Calculated properties

tetragonal RbCdSb (rubidium cadmium antimonide) (space group P4/nmm, No. 129) / r²SCAN+rVV10 / net magnetic moment μ: 0.00 μ_B/atom
monoclinic K2BaI4 (potassium barium iodide) (space group Cc, No. 9) / r²SCAN+rVV10 / E_form: -1.86 eV/atom
Li2NbO2F (space group P63/mmc) / r²SCAN, at 300 K with vibrations / r2SCAN volume at 300 K including vibrational effects: 9.27 Å³/atom
cubic Sc3CBi (space group Pm-3m, No. 221) / DFT (PBE) / E_form: -0.67 eV/atom
tetragonal ThGeOTe2 (space group P4/nmm, No. 129) / r²SCAN+rVV10 / E_form: -1.75 eV/atom
monoclinic Mg2As2O5 (space group C2/c, No. 15) / DFT (PBE) / E_form: -1.88 eV/atom
triclinic CsLiHg2Br6 (cesium lithium mercury bromide) (space group P1, No. 1) / r²SCAN+rVV10 / G: 4.4 GPa / Young's modulus E: 12 GPa
cubic PaScOs2 intermetallic (space group Fm-3m, No. 225) / DFT (r2SCAN) / E_form: -0.37 eV/atom
trigonal LiMnRuCl6 (lithium manganese ruthenium chloride) (space group P312, No. 149) / r²SCAN+U+rVV10 / E_form: -1.33 eV/atom
rhombohedral NaPrSe2 (sodium praseodymium selenide) (space group R-3m, No. 166) / r²SCAN+rVV10 / volume per atom: 27.3 Å³/atom
tetragonal V3O2N (space group P4/mmm, No. 123) / DFT (PBE) / E_form: -1.56 eV/atom
tetragonal LaSmSb (lanthanum samarium antimonide) (space group P4/nmm, No. 129) / DFT (r2SCAN) / volume per atom: 32.1 Å³/atom
SrHf2O4F2 (space group Pbcn) / r²SCAN+rVV10 / E_form: -3.92 eV/atom
hexagonal PbAgSF (space group P63mc, No. 186) / hybrid DFT (HSE06) / calculated smallest direct gap: 1.66 eV
LuBiCd2O6 (space group R-3) / r²SCAN+rVV10 / E_form: -1.87 eV/atom
Mn2Au3 (space group I4/mmm) / DFT (r2SCAN) / E_form: -0.33 eV/atom
tetragonal Ba11Co4O20 (barium cobalt oxide) (space group P422, No. 89) / r²SCAN+U (remark: the magnetic order is undecided) / highest magnetic moment on any atom: 2.95 μB / μ_0M: 0.04 T / modulus of the electron spin polarization P(E_F): 100 % / energy of the lowest non-ferromagnetic order relative to the ferromagnetic state: -1 meV per magnetic atom
MnV2O6 (space group C2/m) / PBE+U / volume per atom: 14.2 Å³/atom
orthorhombic Cs2RbCrO4 (cesium rubidium chromium oxide) (space group Pmmn, No. 59) / r²SCAN+U (remark: the crystal is unstable) / decomposition energy per O2 released: 6.39 eV per molecule
NbNiSi (space group Pnma) / DFT (PBE) / calculated band gap: 0.00 eV
cubic HfTaGa6 intermetallic (space group Fm-3m, No. 225), spin-unpolarized / DFT (PBE) / E_form: -0.15 eV/atom
orthorhombic Tb2SnS5 (terbium tin sulfide) (space group Pbam, No. 55) / DFT (PBE) (remark: 4f moments left out) / net magnetic moment μ: 0.00 μ_B/atom
rhombohedral AgRhO3 (silver rhodium oxide) (space group R-3c, No. 167) / DFT (r2SCAN) / net magnetic moment μ: 0.40 μ_B/atom
hexagonal LuI3 (lutetium iodide) (space group P63/mmc, No. 194) / HSE06+D3 / E_form: -1.39 eV/atom [experiment: LuI3 (R-3): formation enthalpy = -556.5 kJ/mol (298 K)]